When the substitutional Ru-F pair (both on Cu sites) in Cu [Fm-3m] (108-site supercell, 2.90 Å apart, on lattice sites 2.53 Å apart, sharing no host neighbours) is calculated with DFT (r2SCAN) (remark: this method missed its lab check on indium's pairs in Cu and Ag), the pair binding energy (positive when binding is favorable) is -0.157 eV.